Calculated properties

formula, case, method, remark, "log10 of the net rate per site in s⁻¹, ignoring competing reactions (150 °C)", "log10 of the net rate per site in s⁻¹, ignoring competing reactions (250 °C)", "log10 of the net rate per site in s⁻¹, ignoring competing reactions (350 °C)", "log10 of the net rate per site in s⁻¹, ignoring competing reactions (450 °C)"
amorphous SiO2 with 4.1 OH per nm², "reaction O-H* + MoCp2H2 → O-MoH(C5H5)2* + H2 (MoCp2H2 = bis(cyclopentadienyl)dihydridomolybdenum), 1.45 nm² cell, gas at 10 Pa", transition-state theory on ωB97M-V//r2SCAN+rVV10, r2SCAN+rVV10 missed its lab check on sticking probabilities; a higher saddle may lie on the way; one patch of a glass that a learned potential made; the adsorbed and transition states count from slightly different forms of the surface; the reference surface relaxed to a lower form; the slab has a lower form; the surface rearranged as it relaxed, -4.3, -2.7, -2.3, -2.0